Task: estimate the r²SCAN+rVV10 result for a single Cu adatom on Cu(100) with Sn in a quarter of its top layer (remark: the added element's arrangement is assumed).
Answer: shortest distance to an Cu atom at the transition state of the lowest-barrier hop 2.23 Å, adatom height at the transition state of the easiest hop, relative to the clean surface's outermost atom 1.42 Å, Bader charge at the saddle point for the most favorable hop 0.03 e and absolute Hirshfeld spin moment of the adatom at the saddle point of the easiest hop 0.00 Bohr magnetons